Relaxed structures from a DFT study of the etch step (*Si)2SiBr2 + Cl(g) → (*Si)SiBr2Cl + *Si• (Cl• breaking the Si-Si back bond; once the site has reacted with 1 Br2) on Si(100)-(2×1), with one Br on each dimer atom

They can include metastable forms and reference structures, such as a clean host or a free molecule. Learned potentials proposed many of the starting structures, and made any amorphous part.

A slab (Br10ClH16Si56, net moment 1 μB), relaxed in r2SCAN+rVV10 with the first 32 atoms held:
83
Lattice="10.8715 0 0 0 10.8715 0 0 0 27.5" pbc="T T F"
H 0.806 0.806 6.004
H 6.24 0.804 6
H 1.912 1.912 6.004
H 7.349 1.914 6
H 3.524 3.524 6.004
H 8.958 3.522 6
H 4.63 4.63 6.004
H 10.067 4.632 6
H 0.804 6.24 6
H 6.242 6.242 6.004
H 1.914 7.349 6
H 7.348 7.348 6.004
H 3.522 8.958 6
H 8.959 8.959 6.004
H 4.632 10.067 6
H 10.066 10.066 6.004
Si 0 0 6.927
Si 5.436 0 6.927
Si 2.718 2.718 6.927
Si 8.154 2.718 6.927
Si 0 5.436 6.927
Si 5.436 5.436 6.927
Si 2.718 8.154 6.927
Si 8.154 8.154 6.927
Si 4.077 1.359 8.286
Si 9.513 1.359 8.286
Si 1.359 4.077 8.286
Si 6.795 4.077 8.286
Si 4.077 6.795 8.286
Si 9.513 6.795 8.286
Si 1.359 9.513 8.286
Si 6.795 9.513 8.286
Si 8.127 0.028 9.647
Si 5.461 2.688 9.63
Si 10.857 2.735 9.645
Si 8.158 5.43 9.631
Si 2.701 5.465 9.646
Si 0.011 8.146 9.639
Si 2.747 10.843 9.636
Si 5.425 8.151 9.669
Si 1.377 1.347 10.92
Si 4.101 4.077 10.904
Si 9.501 9.518 10.931
Si 9.488 4.091 11.033
Si 6.806 6.77 10.987
Si 6.769 1.353 11.081
Si 1.358 6.821 11.064
Si 4.077 9.512 11.077
Si 2.752 2.729 12.217
Si 0.026 10.854 12.241
Si 5.483 5.323 12.307
Si 8.138 8.192 12.291
Si 8.149 2.731 12.437
Si 10.806 5.493 12.406
Si 5.399 0.009 12.499
Si 2.715 8.164 12.487
Si 1.317 3.991 13.543
Si 9.56 1.299 13.643
Si 4.198 6.71 13.667
Si 3.966 1.448 13.768
Si 9.448 6.902 13.753
Si 6.823 9.477 13.799
Si 1.284 9.58 13.783
Si 6.78 4.039 13.862
Si 2.753 5.281 14.813
Si 0.417 2.283 14.864
Si 8.674 10.43 14.924
Si 2.106 0.578 14.965
Si 7.688 5.958 14.982
Si 5.93 7.612 14.968
Si 10.331 8.719 15.009
Si 5.514 2.556 15.328
Br 5.467 0.347 16.081
Br 1.67 6.531 16.228
Br 3.593 3.757 16.385
Br 10.815 3.124 16.858
Br 8.569 0.296 17.016
Br 2.304 0.201 17.148
Br 8.435 5.937 17.068
Br 5.247 7.905 17.062
Br 6.635 3.184 17.216
Br 10.595 8.607 17.233
Cl 3.095 4.796 18.987

A slab (Br10ClH16Si56, net moment 1 μB), relaxed in r2SCAN+rVV10 with the first 32 atoms held:
83
Lattice="10.8715 0 0 0 10.8715 0 0 0 27.5" pbc="T T F"
H 0.806 0.806 6.004
H 6.24 0.804 6
H 1.912 1.912 6.004
H 7.349 1.914 6
H 3.524 3.524 6.004
H 8.958 3.522 6
H 4.63 4.63 6.004
H 10.067 4.632 6
H 0.804 6.24 6
H 6.242 6.242 6.004
H 1.914 7.349 6
H 7.348 7.348 6.004
H 3.522 8.958 6
H 8.959 8.959 6.004
H 4.632 10.067 6
H 10.066 10.066 6.004
Si 0 0 6.927
Si 5.436 0 6.927
Si 2.718 2.718 6.927
Si 8.154 2.718 6.927
Si 0 5.436 6.927
Si 5.436 5.436 6.927
Si 2.718 8.154 6.927
Si 8.154 8.154 6.927
Si 4.077 1.359 8.286
Si 9.513 1.359 8.286
Si 1.359 4.077 8.286
Si 6.795 4.077 8.286
Si 4.077 6.795 8.286
Si 9.513 6.795 8.286
Si 1.359 9.513 8.286
Si 6.795 9.513 8.286
Si 8.14 0.01 9.643
Si 0.006 2.735 9.646
Si 5.441 2.698 9.637
Si 8.193 5.406 9.637
Si 0.018 8.112 9.64
Si 5.423 8.169 9.636
Si 2.716 0.024 9.652
Si 2.677 5.461 9.65
Si 4.049 4.07 10.924
Si 6.819 6.788 10.911
Si 9.519 9.485 10.923
Si 1.363 1.406 11.013
Si 6.798 1.37 11.047
Si 4.06 9.526 11.017
Si 9.568 4.086 11.062
Si 1.31 6.76 11.103
Si 5.445 5.41 12.188
Si 8.174 8.124 12.269
Si 10.86 10.84 12.262
Si 8.225 2.701 12.399
Si 2.718 2.809 12.383
Si 2.687 8.179 12.378
Si 5.429 10.867 12.406
Si 10.834 5.415 12.593
Si 4.131 6.776 13.513
Si 6.85 4.162 13.599
Si 9.484 1.193 13.725
Si 4.015 1.377 13.698
Si 6.819 9.439 13.661
Si 1.303 9.54 13.726
Si 9.408 6.856 13.866
Si 1.301 3.942 13.953
Si 5.433 2.84 14.842
Si 5.799 7.7 14.813
Si 2.244 0.454 14.937
Si 0.397 1.987 14.959
Si 7.481 6.009 14.961
Si 10.375 8.699 14.99
Si 8.573 10.264 14.959
Br 4.424 4.594 15.799
Cl 2.345 6.908 15.933
Si 1.667 4.973 16.064
Br 6.483 1.964 16.547
Br 10.373 5.24 16.461
Br 5.133 8.289 16.851
Br 2.914 0.201 17.041
Br 10.54 1.876 17.069
Br 8.014 10.172 17.123
Br 7.424 5.619 17.176
Br 0.035 8.647 17.16
Br 2.215 4.145 18.071

A slab (Br10ClH16Si56, net moment 1 μB), relaxed in r2SCAN+rVV10 with the first 32 atoms held:
83
Lattice="10.8715 0 0 0 10.8715 0 0 0 27.5" pbc="T T F"
H 0.806 0.806 6.004
H 6.24 0.804 6
H 1.912 1.912 6.004
H 7.349 1.914 6
H 3.524 3.524 6.004
H 8.958 3.522 6
H 4.63 4.63 6.004
H 10.067 4.632 6
H 0.804 6.24 6
H 6.242 6.242 6.004
H 1.914 7.349 6
H 7.348 7.348 6.004
H 3.522 8.958 6
H 8.959 8.959 6.004
H 4.632 10.067 6
H 10.066 10.066 6.004
Si 0 0 6.927
Si 5.436 0 6.927
Si 2.718 2.718 6.927
Si 8.154 2.718 6.927
Si 0 5.436 6.927
Si 5.436 5.436 6.927
Si 2.718 8.154 6.927
Si 8.154 8.154 6.927
Si 4.077 1.359 8.286
Si 9.513 1.359 8.286
Si 1.359 4.077 8.286
Si 6.795 4.077 8.286
Si 4.077 6.795 8.286
Si 9.513 6.795 8.286
Si 1.359 9.513 8.286
Si 6.795 9.513 8.286
Si 8.141 0.009 9.64
Si 5.446 2.696 9.639
Si 10.87 2.736 9.644
Si 8.189 5.409 9.643
Si 2.679 5.46 9.642
Si 0.022 8.113 9.642
Si 5.421 8.174 9.63
Si 2.718 0.019 9.656
Si 4.055 4.078 10.915
Si 6.815 6.805 10.909
Si 9.518 9.489 10.922
Si 1.354 1.403 11.003
Si 4.067 9.521 11.027
Si 6.799 1.359 11.052
Si 9.559 4.077 11.07
Si 1.329 6.763 11.099
Si 5.425 5.442 12.183
Si 8.169 8.137 12.271
Si 10.853 10.845 12.264
Si 8.207 2.694 12.416
Si 2.719 2.804 12.352
Si 2.708 8.168 12.399
Si 5.441 10.853 12.424
Si 10.854 5.413 12.57
Si 6.811 4.181 13.57
Si 4.127 6.759 13.59
Si 9.486 1.192 13.742
Si 4.001 1.376 13.671
Si 6.835 9.434 13.707
Si 1.292 9.533 13.718
Si 9.419 6.847 13.825
Si 1.333 3.945 13.927
Si 5.391 2.86 14.802
Si 2.24 0.446 14.917
Si 0.416 2.007 14.945
Si 7.526 5.961 14.946
Si 5.856 7.661 14.857
Si 10.371 8.668 14.992
Si 8.601 10.264 15.004
Br 2.469 7.075 15.846
Br 4.392 4.346 16.133
Si 1.637 5.009 16.053
Cl 10.474 5.278 16.213
Br 6.601 1.799 16.285
Br 2.919 0.101 17.007
Br 5.353 8.226 16.953
Br 10.62 2.017 17.076
Br 7.576 5.442 17.125
Br 10.838 8.474 17.177
Br 8.161 10.253 17.209
Br 1.995 4.511 18.213

A slab (Br10ClH16Si56, net moment 1 μB), relaxed in r2SCAN+rVV10 with the first 32 atoms held:
83
Lattice="10.8715 0 0 0 10.8715 0 0 0 27.5" pbc="T T F"
H 0.806 0.806 6.004
H 6.24 0.804 6
H 1.912 1.912 6.004
H 7.349 1.914 6
H 3.524 3.524 6.004
H 8.958 3.522 6
H 4.63 4.63 6.004
H 10.067 4.632 6
H 0.804 6.24 6
H 6.242 6.242 6.004
H 1.914 7.349 6
H 7.348 7.348 6.004
H 3.522 8.958 6
H 8.959 8.959 6.004
H 4.632 10.067 6
H 10.066 10.066 6.004
Si 0 0 6.927
Si 5.436 0 6.927
Si 2.718 2.718 6.927
Si 8.154 2.718 6.927
Si 0 5.436 6.927
Si 5.436 5.436 6.927
Si 2.718 8.154 6.927
Si 8.154 8.154 6.927
Si 4.077 1.359 8.286
Si 9.513 1.359 8.286
Si 1.359 4.077 8.286
Si 6.795 4.077 8.286
Si 4.077 6.795 8.286
Si 9.513 6.795 8.286
Si 1.359 9.513 8.286
Si 6.795 9.513 8.286
Si 8.141 0.01 9.643
Si 0.006 2.736 9.646
Si 5.442 2.697 9.637
Si 8.194 5.406 9.638
Si 2.676 5.461 9.649
Si 0.017 8.112 9.64
Si 5.423 8.169 9.634
Si 2.715 0.023 9.652
Si 4.049 4.071 10.92
Si 6.821 6.792 10.91
Si 9.519 9.486 10.924
Si 1.361 1.405 11.011
Si 6.799 1.369 11.048
Si 4.062 9.525 11.016
Si 9.568 4.084 11.064
Si 1.31 6.759 11.103
Si 5.443 5.414 12.183
Si 8.174 8.125 12.272
Si 10.859 10.842 12.265
Si 8.223 2.7 12.403
Si 2.717 2.809 12.377
Si 2.686 8.177 12.378
Si 5.431 10.864 12.407
Si 10.836 5.413 12.595
Si 4.132 6.776 13.513
Si 6.844 4.169 13.593
Si 9.482 1.191 13.732
Si 4.013 1.377 13.69
Si 6.819 9.437 13.668
Si 1.303 9.54 13.724
Si 9.408 6.854 13.867
Si 1.303 3.935 13.951
Si 5.431 2.842 14.829
Si 5.797 7.696 14.819
Si 2.247 0.455 14.934
Si 0.399 1.985 14.96
Si 7.479 6.008 14.962
Si 10.38 8.696 14.99
Si 8.577 10.258 14.968
Br 4.426 4.553 15.858
Cl 2.348 6.908 15.886
Si 1.67 4.975 16.06
Br 10.369 5.24 16.434
Br 6.537 1.937 16.485
Br 5.128 8.282 16.857
Br 2.934 0.22 17.035
Br 10.56 1.881 17.077
Br 8.028 10.154 17.138
Br 7.429 5.613 17.177
Br 0.059 8.643 17.157
Br 2.185 4.218 18.106

A slab (Br10ClH16Si56, net moment 1 μB), relaxed in r2SCAN+rVV10 with the first 32 atoms held:
83
Lattice="10.8715 0 0 0 10.8715 0 0 0 27.5" pbc="T T F"
H 0.806 0.806 6.004
H 6.24 0.804 6
H 1.912 1.912 6.004
H 7.349 1.914 6
H 3.524 3.524 6.004
H 8.958 3.522 6
H 4.63 4.63 6.004
H 10.067 4.632 6
H 0.804 6.24 6
H 6.242 6.242 6.004
H 1.914 7.349 6
H 7.348 7.348 6.004
H 3.522 8.958 6
H 8.959 8.959 6.004
H 4.632 10.067 6
H 10.066 10.066 6.004
Si 0 0 6.927
Si 5.436 0 6.927
Si 2.718 2.718 6.927
Si 8.154 2.718 6.927
Si 0 5.436 6.927
Si 5.436 5.436 6.927
Si 2.718 8.154 6.927
Si 8.154 8.154 6.927
Si 4.077 1.359 8.286
Si 9.513 1.359 8.286
Si 1.359 4.077 8.286
Si 6.795 4.077 8.286
Si 4.077 6.795 8.286
Si 9.513 6.795 8.286
Si 1.359 9.513 8.286
Si 6.795 9.513 8.286
Si 8.145 0.013 9.641
Si 5.458 2.708 9.639
Si 10.851 2.733 9.63
Si 2.693 5.474 9.642
Si 0.041 8.132 9.642
Si 5.418 8.155 9.644
Si 2.745 10.836 9.643
Si 8.135 5.435 9.656
Si 1.348 1.338 10.909
Si 4.076 4.099 10.914
Si 9.536 9.507 10.922
Si 9.504 4.086 11.027
Si 6.751 6.8 11.003
Si 6.795 1.355 11.052
Si 1.391 6.825 11.099
Si 4.077 9.467 11.071
Si 2.712 2.729 12.183
Si 8.18 8.172 12.264
Si 0.016 10.855 12.272
Si 8.173 2.713 12.424
Si 5.35 5.434 12.352
Si 10.858 5.446 12.399
Si 5.46 10.819 12.417
Si 2.741 8.171 12.571
Si 3.973 1.344 13.57
Si 1.395 4.025 13.59
Si 9.591 1.318 13.708
Si 6.778 4.153 13.67
Si 9.493 6.862 13.718
Si 6.962 9.539 13.743
Si 1.307 9.606 13.825
Si 4.209 6.82 13.927
Si 5.293 2.764 14.802
Si 2.194 0.627 14.946
Si 0.493 2.296 14.858
Si 7.708 5.913 14.916
Si 6.147 7.737 14.945
Si 10.358 8.654 14.992
Si 8.761 10.423 15.005
Br 1.077 5.683 15.845
Br 3.816 3.766 16.142
Si 3.145 6.514 16.053
Cl 2.877 8.55 16.21
Br 6.358 1.551 16.28
Br 10.8 2.799 16.954
Br 8.056 5.233 17.005
Br 2.715 0.577 17.124
Br 6.136 8.399 17.077
Br 10.553 8.189 17.178
Br 8.771 10.863 17.211
Br 3.631 6.162 18.218
